gas-phase reaction SbPhCl2 → SbCl2 + Ph / a collision-limit estimate on ωB97M(2)//PBE0-D3(BJ) (remark: not checked against measurements) / maximum possible log10 k∞ at 200 °C, k∞ in s⁻¹ -13.3 / maximum possible log10 k∞ at 300 °C, k∞ in s⁻¹ -7.7 / maximum possible log10 k∞ at 400 °C, k∞ in s⁻¹ -3.7
clean (110) surface of molybdenum, full inhibitor layer of aniline (bound by aniline → C6H6N* + ½ H2), 2.6 molecules per nm² in a 1.54 nm² surface cell / optB88-vdW//r2SCAN+rVV10 (remark: r2SCAN+rVV10 missed its lab check on layers' densities and losses) / mean reaction energy per molecule -2.57 eV / adsorption reaction energy of the weakest-bound molecule in the layer (negative = exothermic) -2.32 eV
reaction Ti(N(CH3)2)(Cp)* → Ti(Cp)* + N(CH3)2* on N/Ti-terminated TiN(100) / rev-vdW-DF2 (remark: the saddle has no imaginary mode on a rigid slab) / transition-state Ti–N bond length for the bond being broken 4.26 Å / q_Bader(ads) at the TS 0.05 e / ΔE_ZPE‡ for the forward reaction -0.04 eV
gaseous Mo(SiH3O)(OH)I2 / ωB97M-V//ωB97X-D3(BJ) (remark: the singlet is spin-contaminated, so the true gap may be twice this) / ΔE_ST (singlet minus triplet) 32.4 kJ/mol
platinum silicide in Pnma, (110) slab, outer planes as cut: Si/Si/Pt2/Si at depths of 0.0/0.4/1.0/1.5 Å, axes: 5.7 × 3.6 × 6.0 Å / RPBE//rev-vdW-DF2 (remark: not checked against measurements) / workfunction 4.60 eV; vs expt.: PtSi (Pnma): work function 5.4 eV (300 K)
ScSi(010) slab with one B atom substituted at the Si site 5.4 Å below its Sc-terminated surface, axes c < a < b / r2SCAN+rVV10 on rescaled rev-vdW-DF2 geometries (remark: the same calculation in rev-vdW-DF2 missed its lab check on pure metals; run without spin, though it may be magnetic) / substitutional incorporation energy (B source: gaseous BH3 minus 3/2 H2, Si sink: crystalline Si) -0.04 eV
amorphous indium gallium zinc oxide with an atomic ratio of In:Ga:Zn = 10:1:1, In atom (bonded to 6 O; 3.86 Å from the defect) at an O vacancy (charge +2; the missing O was bonded to 3 In; nearest metals In at 1.7 Å, In at 2.3 Å, In at 2.4 Å, In at 3.1 Å and In at 3.3 Å) / DFT-r2SCAN (remark: such values missed their lab check, which had only other elements; a learned potential made the glass; includes a lasting rearrangement of the glass; the sign means little, as η is near 1) / ¹¹⁵In C_Q -172 MHz / asymmetry parameter of the nuclear quadrupole interaction 0.99
I atom loss from gaseous InClI2 to form InClI / ωB97M-V//ωB97X-D3(BJ) (remark: not checked against measurements) / BDE at 0 K 2.52 eV
an isolated pair of neutral Y and Ta atoms, lowest electronic state found, relative to the separate atoms / scalar-relativistic Hartree-Fock (remark: not checked against measurements; lacks spin-orbit coupling, which matters here) / potential energy of interaction with the atoms 1.8 Å apart 7.396 eV / potential energy of interaction with the atoms 2 Å apart 3.357 eV / potential energy of interaction with the atoms 2.2 Å apart 1.250 eV
gaseous Ga(CF3)⁻, doublet, anion of: (trifluoromethyl)gallium / ωB97X-D3(BJ) / Hirshfeld charge q(Ga) -0.46 e / total Hirshfeld charge of the CF₃ fragment -0.54 e / Hirshfeld spin population ρ_spin(Ga) 0.90 / Hirshfeld spin density on the CF3 group 0.10
wurtzite GaN in P63mc, Al on Ga's site next to O on N's site, charge +1, atom: N with 1 Al at 1.87 Å and 3 Ga at 1.96 to 1.97 Å, 1.9 Å from the defect / PBEsol ΔSCF on r2SCAN geometries (remark: such values missed their lab check) / N 1s binding energy shift with respect to the pristine bulk 0.31 eV
the aqueous cleavage of the Si-O bond of Si(OH)3-OSi(OH)3 (a cluster model of SiO2) by H2PO4⁻, 3 further explicit waters, etchant at 1 mol/L, associative path / PBE0-D3(BJ)/SMD//B3LYP-D4 (remark: this method missed its lab check) / largest free energy barrier at 25 °C measured from the reactants or any preceding minimum 68.6 kJ/mol / log10(k_Eyring/s⁻¹) per bond at 25 °C with 1 mol/L etchant 0.8
silicon carbide in P63mc, Ga substituting for Si at the 30° Si-core basal Shockley partial, 4H polytype, Burgers vector 1/3⟨1-100⟩, line along ⟨11-20⟩, glide plane (0001), core structure: glide set, with its core atoms paired along the line, one defect per 12.3 Å of line / HSE06 on r2SCAN geometries (remark: not checked against measurements) / thermodynamically stable defect charge state at the core, midgap Fermi level -1 e / most stable charge state in the bulk with the Fermi level at mid-gap -1 e / (+1/-1) transition level above the bulk valence band maximum for the defect at the dislocation core 1.48 eV / (0/-1) transition level above the bulk valence band maximum for the defect in bulk material 0.17 eV
gaseous MoCpMe, name: (cyclopentadienyl)(methyl)molybdenum / ωB97M-V//ωB97X-D3(BJ) / ΔE for cation relaxation from the neutral equilibrium structure -0.27 eV / anion relaxation energy (E_relaxed − E_neutral geometry) -0.15 eV
oxygen vacancy near the a-HfO2/a-InGa3Zn2O8 interface, 0.7 Å into the amorphous InGa3Zn2O8 from interface 1, total charge 0, reaction: the O vacancy + H2 → 2 H on its cations / DFT-r2SCAN (remark: one path at one site in one model; an end point may not be fully relaxed; more than one step, with one saddle converged; not checked against measurements) / apparent activation energy relative to the separated neutral site and gas-phase H2 1.70 eV
bare amorphous InGaZnO4, surface O atom (bonded to Ga, and to Ta of the adsorbate; 0.2 Å below the adsorbate-free surface's top heavy atom) beside intact adsorbed TaCl5, coverage 0.86 per nm² / r2SCAN on r2SCAN+rVV10 geometries (remark: one small patch, and a learned potential made the glass; partly dissociated, with a bond stretched by over 18%; a bond of the surface opens) / net Bader charge of the oxygen atom in the ground state -1.12 e / net Bader charge of the core-ionized oxygen atom, core-hole charge included -0.70 e